a Ga dangling bond (backed by three N) with added H near the interface of SiO2 on the polar faces of GaN (distance from interface 1 0.7 Å, within GaN, (0001) Ga-face in contact with SiO2) was studied in HSE (remark: one site in one model; a lower structure may be missing; the passivant doesn't stay bonded at the defect; the defect moves or rebonds away from this site; not checked against measurements), where its binding energy (positive if bound) relative to a free H atom (charge +1 before and after) equals 1.10 eV.